| Compound | Case | Method | Remark | Result |
|---|---|---|---|---|
| Rh_5/TiO2(110) (rutile, clean surface) | lowest heaped or upright form | r2SCAN+rVV10 | the program warned about an electronic state; depends on the slab's thickness | minimum Rh-Rh interatomic distance in the cluster 2.37 angstrom; d_min(O_surf) 2.07 angstrom; Bader net charge on the supported cluster (positive = electron-deficient) 0.80 e; ms of the cluster (Hirshfeld, net) 3.1 μ_B; adhesion energy from a single-point free-cluster reference at the supported geometry (positive if bound) 6.32 eV |
| ZnO in the B1 (NaCl) phase | stress-free, space group Fm-3m, pseudocubic axes a ≤ b ≤ c, single domain at 0 K and fixed strain | DFT-PBEsol | this method missed its lab check; the relaxation didn't fully converge; the gap is narrow, which makes responses unsure | static dielectric constant ε0 in the a direction 26.1; static κ along the b axis 26.1; total (ionic + electronic) dielectric constant in the c direction 26.1 |
| chlorine substituting for oxygen in amorphous InGaZnO4 | at an O site originally bonded to Ga at 1.89 Å, Ga at 1.89 Å, In at 2.20 Å | HSE06 (relaxed in HSE06) | a learned potential made the glass; not checked against measurements; one site in one model | (+1/-1) level's depth below the conduction band minimum -0.75 eV |
| pair of neutral Li and Cu atoms in vacuum | lowest electronic state found, spin-unrestricted | scalar-relativistic MP2 | unlike r2SCAN's | excess of α over β electrons at an interatomic distance of 0.25 Å 0.00; excess of α over β electrons at an interatomic distance of 0.3 Å 0.00; excess of α over β electrons at an interatomic distance of 0.35 Å 0.00; excess of α over β electrons at an interatomic distance of 0.4 Å 0.00; excess of α over β electrons at an interatomic distance of 0.45 Å 0.00; excess of α over β electrons at an interatomic distance of 0.5 Å 0.00 |
| the aqueous reaction H2O2 + H14OSi9 (SMILES O[Si]12[SiH2][SiH]3[SiH2][SiH]([SiH2][SiH]1[SiH2]3)[SiH2]2) → H2O + H14O2Si9 (SMILES O[Si]12O[SiH2][SiH]3[SiH2][SiH]([SiH2][SiH]1[SiH2]3)[SiH2]2) | undissociated molecules at 1 mol/L in pure water, no explicit solvent | ωB97M-V/C-PCM//B3LYP-D4 | checked against only a few measurements | ΔG_rxn at 25 °C -510.2 kJ/mol |
| H-Si(100) surface (2×1, 1 H on each dimer atom) | etch step (*Si)2(*SiH)Si(NH2) + H2O(g) → (*Si)2Si(NH2)(OH) + *SiH2 (H2O breaking the Si-Si dimer bond), 1.18 nm² cell | HSE06-D3(BJ)//r2SCAN+rVV10 | its k-points omit Γ, so the gap may be too wide | theoretical pre-reaction bandgap of the thin slab with surface states 2.10 eV; energy of the highest occupied state of the initial slab, referenced to vacuum -5.23 eV; lowest unoccupied level of the slab relative to the vacuum level before reaction -3.12 eV; theoretical electronic band gap of the thin slab in the transition structure, with surface states included 2.12 eV; theoretical HOMO–LUMO gap of the thin slab with the reaction products adsorbed, including surface states 2.15 eV |
| Ru(dmbd)(CO)3 adsorbed on Al-terminated RuAl(100) precovered with 4.3 C2H5 per nm² | 1.61 nm² cell, dmbd: 2,3-dimethylbutadiene | optB88-vdW//rev-vdW-DF2 | the same calculation in rev-vdW-DF2 missed its lab check on clean surfaces; it binds differently on the clean surface | ΔE_ads relative to the clean surface (positive = weaker adsorption) 0.63 eV |
| the reaction SiFI2* → SiI2* + F* on Si-terminated NbSi2(10-12) | - | RPBE//rev-vdW-DF2 | - | forward activation barrier from the adsorbed reactant 0.58 eV |